First-principles data

crystal  symmetry  case  experiment  theory  remark  result
NdSF  P4/nmm  (001) surface, 6.8 Å film  -  HSE  -  valence band maximum below the vacuum level 7.16 eV
δ-AuSn  -  Zn-on-Au substitution, site fraction 1/16  -  HSE  -  DOS near E$_F$ (about ±0.4 eV) 0.290 states/eV per atom
monoclinic InSbTe$_4$(010)  C2/m  4.3 Å thick  -  GGA-PBEsol  -  electron affinity (EA) 4.13 eV
orthorhombic ordered In$_{0.25}$Ga$_{0.5}$Al$_{0.25}$As  Pmm2  -  -  HSE  -  computed maximum gap around the Fermi energy 1.224 eV; computed highest occupied to lowest unoccupied eigenvalue gap 1.224 eV
trigonal Y$_3$AuZn$_2$  P$\bar{3}$m1  -  -  r²SCAN  -  enthalpy of formation -0.58 eV atom⁻¹
hexagonal Ta$_2$RuAl$_3$  P6$_3$/mmc  -  -  GGA-PBEsol  -  DOS near E$_F$ (about ±0.4 eV) 0.643 states/eV per atom
La2NiTiO6  R-3  (11-20) surface, 5.6 Å film  -  HSE  not the ground state  average distance from each atom to its closest neighbor 1.973 angstrom; film thickness t from the outermost nuclear positions 4.946 angstrom; smallest interatomic separation 1.782 angstrom
tetragonal MgYPd$_5$P$_2$  P4/mmm  neutral O interstitial, relative to the pure elements, supercell of 36 atoms  -  GGA-PBEsol  -  formation energy E$_f$ -0.47 eV
hexagonal ScCuIn(10$\bar{1}$0)  P$\bar{6}$2m  6.3 Å thick  -  HSE  -  DOS near E$_F$ (about ±0.2 eV) 0.644 states/eV per atom
monoclinic NaGdCoWO$_6$  P2$_1$  -  -  GGA-PBEsol  -  cell length a 5.340 angstrom; b-axis length 5.484 angstrom; lattice parameter c 7.722 angstrom
trigonal CsAu$_3$S$_2$  P$\bar{3}$m1  neutral O interstitial, relative to the pure elements, supercell of 36 atoms  -  GGA-PBEsol  -  formation energy E$_f$ -0.22 eV
hexagonal ordered TiPdIn$_{0.5}$Ga$_{0.5}$  P$\bar{6}$m2  Mn-on-Ti substitution, site fraction 1/12  -  MS1  doubtful: it includes the strain energy of another functional's geometry  energy of substitution 0.44 eV
orthorhombic Sr$_3$Bi$_2$O(110)  Cmcm  11.3 Å thick  -  r2SCAN+D3(BJ)  -  work function Φ 2.13 eV
GeTiTe$_3$  -  neutral Te vacancy in a sheet, 30-atom host supercell  -  HSE  -  DOS near E$_F$ (about ±0.4 eV) 0.011 states/eV per atom; total magnetic moment per cell 6 Bohr magnetons; max. atomic spin moment m$_s$ 0.998 Bohr magnetons
tetragonal Y$_2$Pt$_2$Sn  P4/mbm  Fe-on-Pt substitution, site fraction 1/12  -  HSE  -  DOS near E$_F$ (about ±0.4 eV) 0.387 states/eV per atom; spin polarization near the Fermi level -2.44 %; total magnetic moment per cell 2.564 Bohr magnetons; max. atomic spin moment m$_s$ 2.920 Bohr magnetons
NbW2MoS8  Pmm2  neutral S vacancy (site 3 of 4), 24-atom cell, from the pure elements  -  optB88-vdW  doubtful: it includes the strain energy of another functional's geometry  formation energy E$_f$ 2.91 eV
tetragonal La$_2$Rh$_2$Au(100)  P4/mbm  3.7 Å thick  -  r2SCAN+D3(BJ)  -  work function Φ 2.70 eV
stannite-type Cu$_2$CdGeTe$_4$  -  Hf-on-Cu substitution, site fraction 1/8  -  HSE  -  computed maximum gap around the Fermi energy 0.444 eV; computed highest occupied to lowest unoccupied eigenvalue gap 0.000 eV
hexagonal Ti$_3$Cu$_4$Si$_2$(10$\bar{1}$0)  P$\bar{6}$2m  20.9 Å thick  -  AM05  -  DOS near E$_F$ (about ±0.2 eV) 0.542 states/eV per atom
cubic CaCu$_4$In  F$\bar{4}$3m  neutral Ca vacancy, 24-atom host supercell  -  HSE12  -  DOS near E$_F$ (about ±0.4 eV) 0.349 states/eV per atom
MgCdIn4O8  R3m  neutral In interstitial, 28-atom cell, from the pure elements  -  GGA-PBEsol  -  formation energy E$_f$ 3.69 eV
hexagonal ZrPd$_6$Si$_4$  P$\bar{6}$m2  Zn-on-Pd substitution (4-fold site), site fraction 1/18  -  GGA-PBEsol  -  DOS near E$_F$ (about ±0.4 eV) 0.376 states/eV per atom
AuAl8  I4/mmm  (100) surface, 8.5 Å film  -  GAM  doubtful  work function Φ 3.76 eV
wurtzite-stannite copper zinc silicon selenide  -  Ga-on-Si substitution, site fraction 1/4  undoped Cu2ZnSiSe4 (wurtz-stannite, Pmn21): band gap = 2.2 eV (300 K, indirect)  HSE  -  computed maximum gap around the Fermi energy 1.614 eV; computed highest occupied to lowest unoccupied eigenvalue gap 0.000 eV